Computed values

Task: estimate the HSE06@PBE result for rutile MgF<sub>2</sub> (-4.5% [100] uniaxial strain).
Answer: calculated band gap 9.42 eV
In experiments on unstrained MgF2 (P42/mnm), the band gap is 12.2 eV.

Q: What does DFT-r2SCAN give for HfZrGe2O8 (space group I-4) (remark: doubtful)?
A: The hole mass (harmonic mean over directions) is 1.438 m_e.